First-principles data

crystal	space group	system	method	remark	result
Mo	Im-3m	Se on Mo's site	RPBE + defect scattering theory	-	dilute-limit defect resistivity per at.% 8.09 μΩ cm per at.%
beta-Si3N4	P63/m	interstitial Ti	DD-RSH-CAM	a lower state may be missing; this method missed its lab check on levels	full width at half maximum of the emission band at 300 K for hole capture at charge +1 0.54 eV
Kr + Kr system (two neutral atoms in free space)	-	lowest state identified, spin-unrestricted SCF	scalar-relativistic LDA	unlike r2SCAN's	net number of unpaired electrons at 1.2 Å 0.00
single gas-phase pair of neutral Ti and Cs atoms	-	lowest-energy state found, with respect to the isolated atoms	scalar-relativistic r2SCAN	not checked against measurements; r2SCAN's free Ti atom has a configuration that isn't the lowest in CCSD(T)	E_int at R = 2.8 Å -0.323 eV
one Ti atom on free-standing graphene with a six-atom hole (one ring) whose 6 rim atoms are replaced by O	-	-	r2SCAN+rVV10	this method missed its lab check; a lower state that displaces an atom of the sheet isn't counted	adsorption energy at the most stable site, relative to the isolated atom (positive = bound) 1.70 eV; energy at the most stable site relative to bulk Ti 3.17 eV; energy of the lowest-energy site referenced to the adatom on the pristine sheet -0.20 eV
reaction Rh(EtCp)(chd)(g) + 39/2 O3(g) → Rh(s) + C6H6(g) + 7 CO2(g) + 39/2 O2(g) + 11/2 H2O(g)	-	chd: 1,3-cyclohexadiene	rev-vdW-DF2	this method missed its lab check, putting depositions too far uphill	reaction energy (electronic) -66.36 eV; ΔG at 200 °C with each gas at 1 bar -74.77 eV; ΔG at 300 °C with each gas at 1 bar -76.59 eV; ΔG at 400 °C with each gas at 1 bar -78.36 eV
Σ37 (610)[001] symmetric tilt grain boundary in diamond-cubic Si	-	-	PBEsol	not checked against measurements	γ_GB 0.628 J m⁻²
amorphous In-Ga-Zn oxide (In:Ga:Zn = 2:1:1)	-	In atom (bonded to 5 O; 3.78 Å from the defect) at an O vacancy holding one H (charge -1; as H on metal; the missing O was bonded to 1 Ga and 2 Zn; nearest metals Zn at 1.6 Å, Ga at 1.6 Å, Zn at 2.2 Å, Zn at 2.6 Å and In at 3.3 Å)	LAK on r2SCAN geometries	such values missed their lab check, which had only other elements; a learned potential made the glass; the structure isn't a minimum in HSE06; it may ionize in a larger cell; metals trap two of the electrons, and in HSE06 such forms are almost never as stable as charge +1	¹¹⁵In quadrupolar coupling constant C_Q 234 MHz
O₂* → 2 O* on O-precovered Ru(0001) (5.9 O/nm²)	-	surface cell area 1.02 nm²	RPBE//rev-vdW-DF2	any barrier to entering the layer is left out; no saddle, as the path falls straight to the products	apparent activation energy along the proposed path, relative to the reactant in the gas phase -1.07 eV
HfSiO4	I41/amd	P on Si's site, charge 0, spin 1/2, about C2 symmetry, nucleus: O with 1 P at 1.68 Å and 2 Hf at 2.12 to 2.17 Å, 1.68 Å from the atom with the most spin, mean of 2 alike	HSE06	this charge is never the stable one	p-orbital spin population in the atom's PAW sphere 0.124 electrons
(Ca, Ta) co-doped rutile TiO₂ with 1 Ca and 2 Ta on Ti sites in 8 formula units	-	minimum-energy configuration among those examined, no residual stress, sp. gr. Cm, rutile parent-cell axes (a ≤ b)	r2SCAN+rVV10	this method missed its lab check; the cell is polar, so this may be a frozen ferroelectric's response; undoped rutile TiO2 comes out much too soft	soft phonon frequency for polarization along a 56 cm^-1; soft TO mode frequency for E ∥ b 56 cm^-1; frequency of the soft mode polarized along c 93 cm^-1; Δε_soft/ε_ion along a 0.27; proportion of the ionic dielectric response along b arising from the soft phonon 0.27; c-axis soft-mode contribution normalized to the c-axis ionic dielectric constant 0.25
gaseous YCl2(OEt)	-	name: dichloro(ethoxo)yttrium	ωB97X-D3(BJ)	-	ZPE correction 1.967 eV
bare cobalt(0001)	-	reaction MoOCl4 → MoCl4* + O*, 0.84 nm² supercell	optB88-vdW//r2SCAN+rVV10	not checked against measurements; other bonds change too; the path was followed in a higher electronic state	ΔE_r for forming the adsorbed products from the non-interacting reactants, with the surface annealed -3.29 eV
amorphous indium-zinc oxide (1:1 In:Zn)	-	O atom (bonded to 3 In and 1 Zn; 2.79 Å from the defect) at an O vacancy holding one H (charge +1; as H on metal; the missing O was bonded to 3 In and 1 Zn; nearest metals Zn at 1.9 Å, In at 2.2 Å, In at 2.6 Å, In at 2.7 Å and Zn at 2.7 Å)	LAK on r2SCAN geometries	such values missed their lab check; a learned potential made the glass	C_Q (e²qQ/h) of ¹⁷O 2.75 MHz
amorphous In-Ga-Zn-O (In:Ga:Zn = 10:1:1)	-	O atom (bonded to 3 In; 2.26 Å from the defect) at an O vacancy holding two H (charge +2; as one H on metal and a hydroxyl; the missing O was bonded to 4 In; nearest metals In at 2.1 Å, In at 2.2 Å, In at 2.3 Å, In at 2.3 Å and In at 3.4 Å)	r²SCAN	not checked against measurements; a learned potential made the glass; without the cell's charged background, about 0.2 eV higher per unit of positive charge; with the core hole its sign may differ	ΔE_B(O 1s, initial state) with respect to the pristine-film O average 0.17 eV; O 1s binding energy shift without final-state effects, relative to the same atom in the absence of the defect 0.32 eV
Si₃₀C₁₀O₅₅H₃₀ model of organosilicate glass (SiCOH) with a methyl-to-silicon ratio of 1:3	-	reaction Si-O + NH3 → Si-NH2 + H-O of one molecule with one Si-O bond, local geometry of one site selected for a low transition state: Si–O 1.62 Å, Si–O–Si 122°, 4 O nearest neighbours at the attacked Si, 2 Si at the leaving O	r2SCAN+rVV10	this method missed its lab check on reaction energies; the glass is a bond-switching model	energy of the product minus that of the free molecule plus the empty glass 0.18 eV